First-principles data

RuCu (P4/nmm) | r2SCAN meta-GGA | density 10.77 g cm⁻³ | atomisation energy per atom 4.93 eV/atom | electronic density of states at the Fermi level N(E_F) 0.815 per eV per atom
LaTiClF6 (P21/m) | r2SCAN meta-GGA | E_form -3.81 eV/atom
CsTa8Te12 (P-1) | r²SCAN+rVV10 | average volume per atom 29.9 Å³/atom
TlReO4 (thallium(I) perrhenate) (Pbcn) | HSE06 hybrid DFT | theoretical band gap E_g 3.89 eV
In7AlSb8 (F-43m) | r²SCAN+rVV10 | shear modulus G 23 GPa | Young's modulus of elasticity 60 GPa
B2 HfNi (Pm-3m), (221) surface, no spin | r2SCAN meta-GGA | specific surface energy 1.96 J/m2
NiGa15AlSn7O40 (P1) | r²SCANh | theoretical band gap E_g 2.58 eV
Pt2CuAl (I4/mmm) | r²SCAN+rVV10 | E_form -0.75 eV/atom
TiWCo2Ge2 (I-42d), (110) surface | r2SCAN meta-GGA | ΔE_ads of undissociated NH3 at the r²SCAN level -1.51 eV
(0001) TlAl2S3 surface (P-3m1) | r2SCAN meta-GGA | vacuum work function 6.03 eV
NaZr2NS2 (P-3m1) | r2SCAN meta-GGA | compression modulus 102 GPa
Rh2IrIn3 (Immm) | r2SCAN meta-GGA | theoretical band gap E_g 0.00 eV
YPd5Te (P4/mmm) | r2SCAN meta-GGA | E_form -0.64 eV/atom
V5O12 (P21/c) | r²SCAN+U | E_form -2.30 eV/atom
TlGa2(BO3)3 (P-62c) | DD-r²SCANH with spin-orbit coupling | offset of the lowest direct gap above the band gap computed with DD-r²SCANH 0.35 eV
Ag2S (silver sulphide) (P212121), H interstitial | r²SCAN, against HSE06's band edges | H⁺ interstitial formation energy at the valence band edge 0.41 eV
NaSc3B4Sb2 (P-3m1) | r2SCAN meta-GGA | shear modulus G 69 GPa | Young's modulus of elasticity 169 GPa
Ti3O4 (Pm-3m) | r²SCAN+rVV10 | density 4.97 g cm⁻³ | atomisation energy per atom 6.77 eV/atom | electronic density of states at the Fermi level N(E_F) 0.416 per eV per atom
ThPtPb (F-43m) | r²SCAN+rVV10 | shear modulus G 46 GPa | Young's modulus of elasticity 122 GPa
NaBe2BO4 (I-42m) | r2SCAN meta-GGA | net magnetization 0.00 μB per atom
Ti3W2PtB8 (Pmmm) | r2SCAN meta-GGA | E_form -0.79 eV/atom
LuO (lutetium monoxide) (Fm-3m) | r2SCAN meta-GGA | shear modulus G 70.6 GPa | Young's modulus of elasticity 184 GPa
(001) Mo4PdInN2 surface (P2/m) | the study of adsorption in HSE06 (starting from r²SCAN's structures) | HSE06 ΔE_ads(H) -0.02 eV
BaSc4Ir3Cu (P4/nmm), (001) surface | r2SCAN meta-GGA | specific surface energy 0.17 J/m2
(10-1) Hf2ON2 surface (C2/c) | r2SCAN meta-GGA | specific surface energy 1.74 J/m2
(100) K2TaNbO6 surface (P4/mmm) | r2SCAN meta-GGA (remark: may be polar) | specific surface energy 1.12 J/m2
Cd14TiTe16 (P-42m) | r2SCAN meta-GGA | density 5.55 g cm⁻³ | E_compound − E_competing phases 33 meV per atom | atomisation energy per atom 2.37 eV/atom
YPt4Au4 (I4/mmm) | r2SCAN meta-GGA | average volume per atom 17.2 Å³/atom
ScS2 (P-1) | HSE06 hybrid DFT | theoretical minimum direct band gap 2.67 eV
Fe2As (diiron arsenide) (R-3m), (0001) surface plane, slab: large | RPBE | DFT-RPBE adsorption energy E_ads of H -0.58 eV | DFT-RPBE adsorption energy E_ads of Cl -0.83 eV | ΔE_H* − ΔE_Cl* (RPBE) 0.25 eV
Na2BaO2 (P-3m1) | r2SCAN meta-GGA | E_form -1.91 eV/atom
CoCu2In3 (Cmmm) | r2SCAN meta-GGA | net magnetization 0.00 μB per atom